Calculations on chalcopyrite AgAlTe2 (+2.25% biaxial strain parallel to (001)) with DFT (PBE) yield a hole effective mass (harmonic mean over directions) of 0.246 m_e, a strain energy of 4.302 meV per atom and a ⟨σ∥⟩ (tension positive) of 0.958 GPa.
Calculations on tetragonal LaYAl2O6 in P4/mmm (at a pressure of 7.5 GPa) with DFT (PBE) (remark: doubtful) yield a hole effective mass (harmonic mean over directions) of 0.855 m_e.
Calculations on an ultrathin sheet of MoTe2 with DFT-LDA yield a hole effective mass (harmonic mean over directions) of 0.657 m_e.
With GLLB-SC, we obtain for trigonal W2SSeTe2 in P3m1 (-3% biaxial strain parallel to (0001)) a hole effective mass (harmonic mean over directions) of 1.323 m_e.
With DFT (PBE), we obtain for monoclinic HfTi3O8 in Cm (+3.6% biaxial strain parallel to (001)) a hole effective mass (harmonic mean over directions) of 1.433 m_e.
With DFT (PBEsol), we obtain for monoclinic Li4Cl3Br in C2/m (remark: doubtful) a hole effective mass (harmonic mean over directions) of 1.026 m_e.
With DFT (PBEsol), we obtain for cubic Na3AsSe3 in P213 (-2.4% biaxial strain parallel to (001)) a hole effective mass (harmonic mean over directions) of 1.695 m_e, a strain energy of 4.293 meV per atom and a ⟨σ∥⟩ (tension positive) of -1.044 GPa.
With AM05, we obtain for trigonal LiYSeTe in P3m1 a hole effective mass (harmonic mean over directions) of 0.359 m_e.
Calculations on cubic ScInN2 in Fd-3m with DFT (PBE) yield a hole effective mass (harmonic mean over directions) of 0.643 m_e, a Hill-averaged shear modulus GH of 99.90 GPa, an E_Hill of 252.7 GPa, a highest Gamma-point phonon wavenumber of the calculated cell of 568.1 cm-1, an energy relative to the ordered R-3m structure of 2.914 meV per atom and a Poisson's ratio νH in the Hill approximation of 0.265.
With DFT (PBE), we obtain for trigonal Li2CaMgP2O8 in P-3 (remark: doubtful) a hole effective mass (harmonic mean over directions) of 6.240 m_e.
With DFT (PBEsol), we obtain for trigonal TiSi3C4 in P3m1 a hole effective mass (harmonic mean over directions) of 0.812 m_e.
With DFT (PBE), we obtain for monoclinic In2Ga3AlN6 in Cm a hole effective mass (harmonic mean over directions) of 0.353 m_e.